First-principles data

At the DFT (PBEsol) level, a diamond-cubic germanium(111) slab (space group Fd-3m, no. 227) (hydrogen-terminated film, 6.6 Å thick) shows a surface energy referenced to the bulk and molecular H2 of 0.304 J m-2. At the DFT-LDA level, a BC8 elemental silicon(110) slab (hydrogen-terminated film, 9.4 Å thick) (remark: doubtful: it includes the strain energy of another functional's geometry) shows a surface energy referenced to the bulk and molecular H2 of -0.069 J m-2. According to DFT (PBE), a SnSi2Ge3(010) slab (space group Cm, no. 8) (hydrogen-terminated film, 4.0 Å thick) (remark: doubtful: it includes the strain energy of another functional's geometry) has a surface energy referenced to the bulk and molecular H2 of 0.244 J m-2. At the r2SCAN meta-GGA level, a 4H-carborundum(10-10) slab (hydrogen-terminated film, 10.7 Å thick) shows a surface energy referenced to the bulk and molecular H2 of -0.011 J m-2.